First-principles data

1. LuTiTaO6 (Pnc2): hybrid DFT (HSE06) formation energy from the elements -3.30 eV per atom
2. K2Cd2W2Te4Br3Cl3 (P3): r2SCAN+rVV10 formation energy from the elements -0.98 eV per atom
3. TmMgGa (P-62m): DFT (r2SCAN) formation energy from the elements -0.55 eV per atom
4. N4 Si1 Sr1 W1 (#173): DFT (r2SCAN) formation energy from the elements -1.09 eV per atom